{"compound": "reaction MoBr4(gas) + 3/2 H2(gas) ⟶ Mo(solid) + 1/2 Br2(gas) + 3 HBr(gas)", "method": "RPBE//rev-vdW-DF2", "remark": "this method missed its lab check, putting depositions too far uphill", "reaction energy without zero-point or thermal corrections [eV]": 1.52, "free energy of reaction, ΔGr, at 200 °C and a partial pressure of 1 bar for each gas [eV]": 0.91, "free energy of reaction, ΔGr, at 300 °C and a partial pressure of 1 bar for each gas [eV]": 0.79, "free energy of reaction, ΔGr, at 400 °C and a partial pressure of 1 bar for each gas [eV]": 0.68}
{"compound": "reaction WCl5(g) + 5 HI(g) → W(s) + 5/2 I2(g) + 5 HCl(g)", "method": "optB88-vdW//rev-vdW-DF2", "remark": "this method missed its lab check, putting depositions too far uphill", "reaction energy without zero-point or thermal corrections [eV]": 0.96, "free energy of reaction, ΔGr, at 200 °C and a partial pressure of 1 bar for each gas [eV]": 0.26, "free energy of reaction, ΔGr, at 300 °C and a partial pressure of 1 bar for each gas [eV]": 0.10, "free energy of reaction, ΔGr, at 400 °C and a partial pressure of 1 bar for each gas [eV]": -0.06}
{"compound": "reaction Cu(acac)2(g) + H2(g) → Cu(s) + 2 Hacac(g)", "system": "Hacac: acetylacetone (enol), acac: acetylacetonate", "method": "RPBE//rev-vdW-DF2", "remark": "this method missed its lab check, putting depositions too far uphill", "reaction energy without zero-point or thermal corrections [eV]": -1.18, "free energy of reaction, ΔGr, at 200 °C and a partial pressure of 1 bar for each gas [eV]": -1.22, "free energy of reaction, ΔGr, at 300 °C and a partial pressure of 1 bar for each gas [eV]": -1.26, "free energy of reaction, ΔGr, at 400 °C and a partial pressure of 1 bar for each gas [eV]": -1.28}
{"compound": "reaction Ni(tmeda)Cl2(g) + 5/3 Al(CH3)3(g) → NiAl(s) + 2/3 AlCl3(g) + tmeda(g) + 5/2 C2H4(g) + 5/2 H2(g)", "system": "tmeda: tetramethylethylenediamine", "method": "optB88-vdW//rev-vdW-DF2", "remark": "this method missed its lab check, putting depositions too far uphill", "reaction energy without zero-point or thermal corrections [eV]": 0.08, "free energy of reaction, ΔGr, at 200 °C and a partial pressure of 1 bar for each gas [eV]": -2.63, "free energy of reaction, ΔGr, at 300 °C and a partial pressure of 1 bar for each gas [eV]": -3.09, "free energy of reaction, ΔGr, at 400 °C and a partial pressure of 1 bar for each gas [eV]": -3.54}
{"compound": "the reaction 1/2 [ScCl3]2(g) + 4 SiH4(g) → ScSi(s) + 3 SiH3Cl(g) + 7/2 H2(g)", "method": "r²SCAN+rVV10//rev-vdW-DF2", "remark": "this method missed its lab check, putting depositions too far uphill", "reaction energy without zero-point or thermal corrections [eV]": 1.26, "free energy of reaction, ΔGr, at 200 °C and a partial pressure of 1 bar for each gas [eV]": 0.17, "free energy of reaction, ΔGr, at 300 °C and a partial pressure of 1 bar for each gas [eV]": -0.04, "free energy of reaction, ΔGr, at 400 °C and a partial pressure of 1 bar for each gas [eV]": -0.25}